DFT (r2SCAN) run on RuBe₄ (Cmcm, orthorhombic) finished: heat of formation = -0.29 eV atom⁻¹
r2SCANh run on Y3In5O12 (Ia-3d) finished: heat of formation = -2.51 eV atom⁻¹